First-principles data

DFT-HSE06 predicts that an added Cu atom (bonded to 2 O at 1.82 to 1.87 Å and 1 H at 2.04 Å; 4.7 Å into the amorphous InGaZnO4 from the interface) at Cu on Ga's site with added H (charge -1; 3.7 Å into the amorphous InGaZnO4 from the interface) in a stack of model 2 of an amorphous SiO2 film on amorphous InGaZnO4 (remark: one small model of the interface; includes a wider rearrangement of the stack; a lower structure may be missing) has an IAO-derived net atomic charge q(Cu) in the ground state of 0.73 e.